[hybrid DFT (HSE06)] dangling bond on twofold Si-coordinated N with H added near the Si₃N₄/Si(001) interface, d_int = 0.6 Å (in Si, from interface #1) (remark: one site in one model; a lower structure may be missing; this method missed its lab check): EB for H relative to H_i 4.3 Å into a-Si₃N₄ (EF at Si VBM, EB > 0 bound) = 1.21 eV, Eb (>0 bound) vs. interstitial H at 4.3 Å in a-Si₃N₄, EF at Si mid-gap = 1.48 eV, Eb,H (positive if bound) w.r.t. interstitial H 4.3 Å into amorphous Si₃N₄ at EF = EC(Si) = 1.48 eV